When Zr$_2$TiSnO$_8$ in No. 119 is calculated with revPBE (remark: doubtful: it includes the strain energy of another functional's geometry), the energy of mixing from ZrSnO4 and ZrTiO4 in the I41/amd structure is 8.133 meV/atom.